Simulation summary

According to GGA-PBEsol, Pd substituting for Ni (next to 6 Pr and 3 Zn) in PrNiZn (space group P-62m) (16.7% Pd) has a density of states within about 0.4 eV of the Fermi level of 2.585 states/eV per atom, a spin polarisation near the Fermi level of 71.05 %, a net spin moment of the cell of 12.84 μB and a largest spin moment on one atom of 1.917 μB.
At the GGA-PBEsol level, La3Pd2NiSn3 (space group P31m) shows a density of states within about 0.4 eV of the Fermi level of 0.409 states/eV per atom.
According to HSE, NbNi2Sn (space group Fm-3m) has a density of states within about 0.4 eV of the Fermi level of 0.391 states/eV per atom.
At the vdW-DF3-opt1 level, NbW3CN3 (space group P-6m2) shows a density of states within about 0.4 eV of the Fermi level of 0.354 states/eV per atom.
According to WC, a W dopant on a Cr site in Hf2CrSi2 (space group P4/mbm) (1 out of 6) has a density of states within about 0.4 eV of the Fermi level of 0.519 states/eV per atom.
According to r²SCAN+rVV10, a Mn dopant on a Mo site in TiTaWMo (space group F-43m) (1 out of 8) has a density of states within about 0.4 eV of the Fermi level of 1.110 states/eV per atom.
According to mBEEF, a Pb dopant on a Mg site in MgYPd2 (space group P4/mmm) (1 out of 8) has a density of states within about 0.4 eV of the Fermi level of 0.408 states/eV per atom.
At the r²SCAN level, a Ni dopant on a Si site in SrRhCoSi2 (space group I-4m2) (1 out of 10) shows a density of states within about 0.4 eV of the Fermi level of 0.490 states/eV per atom.